InSbS4 [P2/m], -1% uniaxial strain along [010] / rVV10 / E(ε) − E(0): 0.707 meV atom⁻¹ / uniaxial normal stress (compression negative): -0.970 GPa
RaMgPH [P3m1], +0.5% biaxial strain in the (0001) plane / PET-MAD-S 1.6+D3(BJ) (machine-learned potential) / E(ε) − E(0): 0.277 meV atom⁻¹ / average in-plane stress (tensile positive): 0.372 GPa
InBN2 [P-4m2], +0.75% biaxial strain in the (110) plane / PET-MAD-S 1.6 (machine-learned potential) / E(ε) − E(0): 1.226 meV atom⁻¹ / average in-plane stress (tensile positive): 2.641 GPa
MgSnO3 [P21/m], -0.8% uniaxial strain along [010] / r2SCAN / E(ε) − E(0): 0.588 meV atom⁻¹ / uniaxial normal stress (compression negative): -1.809 GPa